First-principles data

[DFT (r2SCAN)] InGaZnO4 with an amorphous structure, In atom (bonded to 5 O; 2.73 Å from the defect) at an O vacancy holding one H (charge -1; as H on metal; the missing O was bonded to 1 In and 3 Zn; nearest metals In at 1.4 Å, Zn at 2.2 Å, Zn at 2.4 Å, Zn at 3.0 Å and In at 3.2 Å) (remark: not checked against measurements; a learned potential made the glass; metals trap two of the electrons, and in HSE06 such forms are almost never as stable as charge +1; includes a lasting rearrangement of the glass; without the cell's charged background, about 0.2 eV higher per unit of positive charge; with the core hole its sign may differ): In 1s XPS binding energy shift (initial-state approximation) referenced to the mean of all In sites in the defect-free film = -0.19 eV, initial-state In 1s core-level binding energy shift relative to the same atom in the defect-free structure = -0.11 eV